Simulation summary

We ran r2SCAN meta-GGA on Pt$_{5}$Si in C2/m and found that its nearest neighbours (Pt–Si) is 2.38 Å and its nearest neighbours (Pt–Pt) is 2.72 Å.

We ran r2SCAN meta-GGA on AgYCa$_{2}$S$_{4}$ in P2/m and found that its electron density of states mass is 1.0 m_e, its effective density of conduction states at 300 K is 2.7e+19 per cm³, its distance to the next conduction band is 1.77 eV, its hole mass is 0.90 m_e, its hole density of states mass is 1.4 m_e and its effective density of valence states at 300 K is 4.1e+19 per cm³.

We ran HSE06 hybrid DFT on PuKBr$_{6}$ in R$\bar{3}$ and found that its calculated band gap is 1.50 eV.

When MnNi2Rh5 in I4/mmm is calculated with r2SCAN meta-GGA, the volume is 13.0 Å³/atom.

When Sn$_{5}$Ga$_{3}$ in P4/mmm is calculated with r2SCAN meta-GGA, the states at Fermi level with spin-orbit coupling is 0.52 per eV per atom.

When manganese selenide (MnSe) in P4/nmm is calculated with r2SCAN+rVV10, the largest spin moment within a sphere is 4.09 μB.

We ran r2SCAN meta-GGA on AlIrSi in Amm2 and found that its reflectance (450 nm) is 42 %, its reflectance (550 nm) is 44 %, its reflectance (633 nm) is 44 % and its reflectance (650 nm) is 44 %.

We ran r2SCAN meta-GGA on Zn$_{2}$Zr$_{3}$Y$_{2}$ in R3m and found that its mean Bader charge (Y) is 1.41 e, its mean Bader charge (Zr) is -0.02 e and its mean Bader charge (Zn) is -1.38 e.